With r²SCAN, we obtain for CrN2 in P-6m2 (at 600 K) a frequency below which heat is carried (50%) of 233 cm-1 and a frequency below which heat is carried (90%) of 404 cm-1.
With r²SCAN, we obtain for Al₅La₃S₁₂ in Ia-3d (calculated at 600 K) a frequency below which heat is carried (50%) of 37 cm-1 and a frequency below which heat is carried (90%) of 102 cm-1.